Relaxed structures from a DFT study of the step O-H* + Hf(OiPr)4 → O-Hf(OiPr)3* + iPrOH on α-cristobalite SiO2(101) with 4.9 single silanols per nm²

They can include metastable forms, forms that only their symmetry keeps from distorting, and reference structures, such as a clean host or a free molecule. Many lattices were held, and may come from another functional. Learned potentials proposed many of the starting structures, and made any amorphous part.

A slab (9 C, 36 H, 1 Hf, 67 O and 32 Si atoms), relaxed in r2SCAN+rVV10 with the first 40 atoms held:
145
Lattice="12.8567 0 0 -2.0524 12.6918 0 0 0 22" pbc="T T F"
H 7.08 2.814 4.75
H 3.353 5.987 4.75
H -0.375 9.16 4.75
H 8.755 12.333 4.75
H 1.73 0.184 5.224
H 10.859 3.357 5.224
H 7.132 6.53 5.224
H 3.405 9.703 5.224
O 5.86 1.102 6.082
Si 6.589 2.542 6.105
O 2.133 4.275 6.082
Si 2.862 5.715 6.105
O 11.262 7.448 6.082
Si -0.866 8.888 6.105
O 7.535 10.621 6.082
Si 8.264 12.061 6.105
O 9.266 0.518 6.524
O 5.539 3.691 6.524
O 1.812 6.864 6.524
O 10.942 10.037 6.524
Si 2.254 0.294 6.593
O 0 2.816 6.648
Si 11.383 3.467 6.593
O 9.129 5.989 6.648
Si 7.656 6.64 6.593
O 5.402 9.162 6.648
Si 3.929 9.813 6.593
O 1.675 12.335 6.648
O 2.383 1.84 7.04
O 11.512 5.013 7.04
O 7.785 8.186 7.04
O 4.058 11.358 7.04
Si 5.232 0.017 7.095
Si 1.505 3.19 7.095
Si 10.634 6.363 7.095
Si 6.907 9.536 7.095
O 7.806 2.577 7.164
O 4.078 5.75 7.164
O 0.351 8.923 7.164
O 9.48 12.096 7.164
Si 9.108 1.72 7.602
O 10.408 2.677 7.617
Si 5.378 4.894 7.606
O 6.682 5.847 7.616
Si 1.648 8.063 7.598
O 2.953 9.018 7.618
Si 10.78 11.239 7.599
O -0.774 12.194 7.616
O 5.256 0.681 8.566
O 1.542 3.828 8.576
O 10.636 6.998 8.58
O 6.937 10.154 8.586
O 8.94 1.132 9.101
O 5.183 4.342 9.113
O 1.426 7.457 9.077
O 10.573 10.66 9.09
O 1.781 11.668 9.927
Si 4.586 0.408 10.006
O 0.087 2.159 9.98
Si 0.879 3.572 10.019
O 9.211 5.348 10.042
Si 9.997 6.766 10.043
O 5.499 8.485 10.03
Si 6.301 9.89 10.04
O 3.574 1.599 10.393
O -0.138 4.779 10.358
O 8.99 7.976 10.404
O 5.276 11.102 10.375
Si 9.44 1.353 10.627
Si 5.672 4.528 10.648
Si 1.939 7.66 10.597
Si -1.748 10.863 10.605
O 3.404 7.017 10.796
O -0.282 10.213 10.776
O 10.905 0.735 10.892
O 7.14 3.89 10.858
O 2.099 9.228 10.948
O 9.532 2.916 11.002
O -1.605 12.429 10.978
O 5.775 0.42 11.114
Si 12.46 1.105 11.119
Si 8.677 4.283 11.146
O 5.79 6.084 11.077
O 11.18 6.774 11.145
Si 4.922 7.447 11.145
Si 1.26 10.61 11.05
O 2.026 3.57 11.158
O 7.455 9.932 11.17
Si 5.056 12.281 11.447
Si 3.357 2.731 11.544
Si -0.365 5.903 11.505
O 8.384 0.56 11.578
O 4.633 3.728 11.594
O 0.906 6.904 11.586
Si 8.808 9.113 11.553
O 10.07 10.119 11.59
O 1.532 11.272 12.48
O -0.157 1.768 12.59
O 8.813 4.895 12.642
O 5.126 8.103 12.612
H 0.752 1.726 12.923
O -0.688 5.19 12.932
O 4.705 11.591 12.915
O 3.038 2.072 12.985
H 9.704 5.097 12.957
O 8.687 8.487 13.039
H -0.357 4.294 13.061
H 4.462 8.626 13.101
H 7.946 7.896 13.205
H 5.205 10.807 13.187
H 3.754 1.594 13.473
H 6.69 1.726 13.609
H -0.92 11.709 13.908
H 2.891 7.216 13.997
Hf 2.621 11.453 14.089
O 5.039 0.706 14.284
H 4.979 3.392 14.28
H 1.5 8.232 14.428
O 3.67 9.777 14.449
H -0.867 9.999 14.37
C 6.138 1.58 14.551
C -1.043 11.011 14.743
C 2.401 7.751 14.818
C 5.624 2.926 15.027
H 10.779 11.07 15.091
H 6.462 3.602 15.217
H 5.149 7.63 15.166
H 5.386 12.67 15.224
C 3.338 8.776 15.434
O 1.258 11.207 15.402
H 1.929 0.796 15.547
C 7.061 0.942 15.576
H 2.095 7.01 15.562
H 7.924 1.583 15.774
C -0.075 11.358 15.861
H 5.054 2.804 15.953
C 4.617 8.156 15.964
H 2.813 9.277 16.258
C 1.784 0.085 16.367
H 5.276 8.925 16.374
H 6.522 0.79 16.517
H -0.213 10.653 16.693
H 0.776 0.219 16.767
H 4.391 7.438 16.757
H 2.506 0.317 17.154

A slab (9 C, 36 H, 1 Hf, 67 O and 32 Si atoms), relaxed in rev-vdW-DF2 with the first 40 atoms held:
145
Lattice="12.8567 0 0 -2.0524 12.6918 0 0 0 22" pbc="T T F"
H 7.08 2.814 4.75
H 3.353 5.987 4.75
H -0.375 9.16 4.75
H 8.755 12.333 4.75
H 1.73 0.184 5.224
H 10.859 3.357 5.224
H 7.132 6.53 5.224
H 3.405 9.703 5.224
O 5.86 1.102 6.082
Si 6.589 2.542 6.105
O 2.133 4.275 6.082
Si 2.862 5.715 6.105
O 11.262 7.448 6.082
Si -0.866 8.888 6.105
O 7.535 10.621 6.082
Si 8.264 12.061 6.105
O 9.266 0.518 6.524
O 5.539 3.691 6.524
O 1.812 6.864 6.524
O 10.942 10.037 6.524
Si 2.254 0.294 6.593
O 0 2.816 6.648
Si 11.383 3.467 6.593
O 9.129 5.989 6.648
Si 7.656 6.64 6.593
O 5.402 9.162 6.648
Si 3.929 9.813 6.593
O 1.675 12.335 6.648
O 2.383 1.84 7.04
O 11.512 5.013 7.04
O 7.785 8.186 7.04
O 4.058 11.358 7.04
Si 5.232 0.017 7.095
Si 1.505 3.19 7.095
Si 10.634 6.363 7.095
Si 6.907 9.536 7.095
O 7.806 2.577 7.164
O 4.078 5.75 7.164
O 0.351 8.923 7.164
O 9.48 12.096 7.164
Si 9.109 1.715 7.623
O 10.418 2.678 7.648
Si 5.379 4.889 7.629
O 6.691 5.848 7.648
Si 1.649 8.058 7.62
O 2.963 9.018 7.649
Si 10.78 11.234 7.62
O -0.764 12.193 7.648
O 5.259 0.69 8.58
O 1.545 3.84 8.587
O 10.632 7.01 8.592
O 6.942 10.164 8.597
O 8.931 1.111 9.129
O 5.171 4.323 9.142
O 1.416 7.441 9.108
O 10.552 10.646 9.118
O 1.783 11.653 9.947
Si 4.576 0.413 10.026
O 0.09 2.144 9.999
Si 0.87 3.579 10.037
O 9.209 5.342 10.073
Si 9.985 6.778 10.065
O 5.498 8.475 10.054
Si 6.289 9.899 10.057
O 3.54 1.604 10.407
O -0.173 4.783 10.369
O 8.955 7.987 10.425
O 5.239 11.112 10.376
Si 1.949 7.636 10.637
Si -1.739 10.838 10.638
Si 9.455 1.331 10.662
Si 5.685 4.504 10.685
O 3.417 6.964 10.829
O -0.274 10.151 10.785
O 10.921 0.679 10.922
O 7.153 3.834 10.882
O 9.584 2.903 11.038
O 2.141 9.211 10.998
O -1.554 12.411 11.021
O 5.836 6.069 11.118
Si 1.267 10.588 11.083
O 5.76 0.448 11.16
Si 12.48 1.085 11.158
O 2.015 3.603 11.196
Si 8.692 4.262 11.188
O 11.172 6.812 11.182
Si 4.938 7.428 11.186
O 7.437 9.972 11.21
Si -0.386 5.901 11.543
Si 5.041 12.281 11.483
O 8.389 0.552 11.634
Si 3.339 2.73 11.585
O 0.912 6.886 11.648
Si 8.785 9.12 11.599
O 4.639 3.715 11.655
O 10.075 10.11 11.651
O 1.504 11.265 12.526
O -0.146 1.763 12.639
O 8.81 4.865 12.703
O 5.141 8.089 12.667
H 0.776 1.724 12.973
O 2.998 2.057 13.029
H 9.71 5.064 13.027
O -0.74 5.167 12.969
O 4.687 11.567 12.955
H -0.406 4.259 13.091
O 8.639 8.487 13.094
H 4.458 8.609 13.161
H 5.208 10.782 13.217
H 7.837 7.962 13.265
H 3.721 1.569 13.524
H 6.662 1.738 13.675
H -1.003 11.635 13.98
H 2.894 7.117 14.094
Hf 2.59 11.424 14.148
O 5.01 0.689 14.347
H 4.927 3.39 14.371
H 1.475 8.131 14.491
O 3.629 9.724 14.493
H -0.923 9.927 14.497
C 6.108 1.574 14.624
C -1.103 10.957 14.845
C 2.389 7.672 14.903
C 5.584 2.918 15.116
H 10.717 11.018 15.213
H 6.426 3.603 15.305
H 5.151 7.6 15.27
H 5.382 12.659 15.274
C 3.308 8.73 15.501
O 1.217 11.186 15.462
H 1.864 0.79 15.565
C 7.044 0.931 15.642
H 2.086 6.943 15.673
H 7.908 1.584 15.843
C -0.116 11.348 15.939
H 5.018 2.785 16.054
C 4.6 8.143 16.055
H 2.767 9.244 16.32
C 1.742 0.092 16.411
H 5.249 8.94 16.452
H 6.509 0.762 16.592
H 0.732 0.229 16.832
H -0.238 10.661 16.802
H 4.38 7.438 16.872
H 2.482 0.353 17.183

A slab (9 C, 36 H, 1 Hf, 67 O and 32 Si atoms), relaxed in PBEsol with the first 40 atoms held:
145
Lattice="12.8567 0 0 -2.0524 12.6918 0 0 0 22" pbc="T T F"
H 7.08 2.814 4.75
H 3.353 5.987 4.75
H -0.375 9.16 4.75
H 8.755 12.333 4.75
H 1.73 0.184 5.224
H 10.859 3.357 5.224
H 7.132 6.53 5.224
H 3.405 9.703 5.224
O 5.86 1.102 6.082
Si 6.589 2.542 6.105
O 2.133 4.275 6.082
Si 2.862 5.715 6.105
O 11.262 7.448 6.082
Si -0.866 8.888 6.105
O 7.535 10.621 6.082
Si 8.264 12.061 6.105
O 9.266 0.518 6.524
O 5.539 3.691 6.524
O 1.812 6.864 6.524
O 10.942 10.037 6.524
Si 2.254 0.294 6.593
O 0 2.816 6.648
Si 11.383 3.467 6.593
O 9.129 5.989 6.648
Si 7.656 6.64 6.593
O 5.402 9.162 6.648
Si 3.929 9.813 6.593
O 1.675 12.335 6.648
O 2.383 1.84 7.04
O 11.512 5.013 7.04
O 7.785 8.186 7.04
O 4.058 11.358 7.04
Si 5.232 0.017 7.095
Si 1.505 3.19 7.095
Si 10.634 6.363 7.095
Si 6.907 9.536 7.095
O 7.806 2.577 7.164
O 4.078 5.75 7.164
O 0.351 8.923 7.164
O 9.48 12.096 7.164
Si 9.112 1.72 7.619
O 10.417 2.679 7.636
Si 5.381 4.892 7.624
O 6.688 5.851 7.634
Si 1.648 8.06 7.614
O 2.959 9.017 7.638
Si 10.784 11.237 7.616
O -0.765 12.195 7.636
O 5.236 0.658 8.587
O 1.555 3.84 8.579
O 10.666 7.016 8.579
O 6.911 10.128 8.615
O 8.954 1.158 9.142
O 5.204 4.34 9.145
O 1.395 7.46 9.101
O 10.578 10.675 9.124
O 0.117 2.139 9.984
Si 0.885 3.574 10.025
O 9.184 5.356 9.989
Si 9.991 6.77 10.027
Si 4.585 0.421 10.051
O 5.429 8.53 10.14
Si 6.294 9.902 10.1
O 1.792 11.666 10.064
O -0.172 4.764 10.342
O 3.558 1.619 10.413
O 8.978 7.988 10.368
O 5.305 11.155 10.446
Si 1.913 7.63 10.633
Si 9.458 1.401 10.677
Si 5.673 4.549 10.696
Si -1.759 10.868 10.657
O 3.378 6.964 10.802
O -0.294 10.203 10.849
O 10.921 0.774 10.973
O 7.15 3.924 10.955
O 2.088 9.195 11.027
O 5.793 0.499 11.144
O 9.564 2.97 11.058
O 5.791 6.108 11.123
O -1.599 12.432 11.061
Si 12.489 1.133 11.177
O 2.027 3.618 11.178
Si 8.698 4.341 11.171
O 11.152 6.771 11.164
Si 4.872 7.446 11.233
O 7.458 9.925 11.232
Si 1.251 10.583 11.165
Si -0.403 5.868 11.516
Si 5.066 12.346 11.51
Si 3.345 2.749 11.58
O 4.637 3.737 11.65
O 0.88 6.862 11.634
Si 8.808 9.072 11.578
O 10.048 10.122 11.639
O 8.4 0.629 11.653
O -0.086 1.849 12.628
O 8.94 5.047 12.632
O 1.508 11.175 12.643
O 5.006 7.99 12.75
H 0.857 1.828 12.917
O -0.786 5.109 12.921
H 9.883 5.077 12.909
O 2.981 2.091 13.018
H -0.466 4.187 13.006
H 8.514 7.387 13.02
O 8.699 8.345 13.027
O 4.673 11.719 13.001
H 4.464 8.684 13.204
H 5.116 10.915 13.363
H 3.686 1.574 13.532
H 6.529 1.881 14.129
Hf 2.655 11.435 14.196
O 4.841 0.727 14.37
O 3.935 9.893 14.513
H 4.618 3.363 14.761
H 3.595 7.21 14.804
C 5.837 1.575 14.943
H 5.951 8.236 15.147
H -1.136 11.366 15.297
H 2.167 8.105 15.418
H -0.727 9.633 15.437
C 5.187 2.814 15.528
C 3.223 7.857 15.618
H 5.054 12.601 15.552
C 4.059 9.118 15.722
O 1.507 11.038 15.66
H 5.955 3.493 15.935
C 6.619 0.801 15.991
C 5.526 8.827 15.976
C -0.816 10.576 15.999
H 6.104 9.761 16.069
H 4.498 2.535 16.344
H 7.42 1.42 16.431
H 3.27 7.284 16.56
H 3.662 9.734 16.557
C 0.504 10.952 16.646
H 2.186 0.389 16.723
H 5.946 0.481 16.807
H -1.602 10.451 16.762
H 5.649 8.255 16.911
H 0.803 10.145 17.35
C 0.421 12.263 17.407
H 1.392 12.517 17.863
H -0.333 12.2 18.21
